Calculated properties

SrIn<sub>7</sub>Sn<sub>4</sub> (P-1); r2SCAN; volume 28.4 Å³ per atom
Ti<sub>6</sub>Fe<sub>5</sub>Cu (Immm); r2SCAN; electrons per atom (filled shells, Ti 3d) 2.9; band centre from the Fermi level (filled shells, Ti 3d) -1.97 eV; electrons per atom (filled shells, Fe 3d) 6.9; band centre from the Fermi level (filled shells, Fe 3d) -1.95 eV; electrons per atom (filled shells, Cu 3d) 9.6; band centre from the Fermi level (filled shells, Cu 3d) -3.66 eV